Calculated properties

r²SCAN predicts that a two-dimensional structure of Sb2Se2Te (in-plane strain: -1.5%, biaxial) has a CBM depth below vacuum of 4.41 eV.
HSEsol gives a two-dimensional structure of BiIn2SbTe6 (remark: doubtful) a CBM depth below vacuum of 5.20 eV.
HSE06@PBE gives a sheet of W2MoS4Se2 (+4% biaxial strain in its plane) (remark: doubtful) a CBM depth below vacuum of 4.30 eV.
r²SCAN gives a sheet of WS2 a CBM depth below vacuum of 4.02 eV.
LDA gives a two-dimensional structure of SnSb2Te4 a CBM depth below vacuum of 4.43 eV.
r²SCAN gives a two-dimensional structure of NiClI (remark: doubtful) a CBM depth below vacuum of 5.37 eV.
PBEsol predicts that a two-dimensional structure of GeBiInTe4 (remark: doubtful) has a CBM depth below vacuum of 5.20 eV.
PBEsol gives a sheet of BN (+1.5% biaxial strain in its plane) a CBM depth below vacuum of 1.43 eV.
PBEsol gives a sheet of As2S3 a CBM depth below vacuum of 3.80 eV.
PBEsol gives a two-dimensional structure of GeSb2Te4 (GST124) (remark: doubtful) a CBM depth below vacuum of 4.40 eV.
HSE06@PBE predicts that a two-dimensional structure of ordered BaSn0.5Ge0.5Te2 (remark: doubtful) has a CBM depth below vacuum of 2.96 eV.
PBE gives a sheet of SnPtS4 a CBM depth below vacuum of 4.86 eV.
vdW-DF-cx predicts that a two-dimensional structure of ZrHf2S6 has a CBM depth below vacuum of 5.35 eV.
rSCAN gives a sheet of Bi3SbSe6 (remark: doubtful) a CBM depth below vacuum of 4.93 eV.
HSE03 predicts that a two-dimensional structure of TiZr2S6 (in-plane uniaxial ε = -1.2%, ⊥ shortest lattice translation) has a CBM depth below vacuum of 5.37 eV.
PBEsol gives a two-dimensional structure of SnSe2 (tin diselenide) a CBM depth below vacuum of 5.23 eV.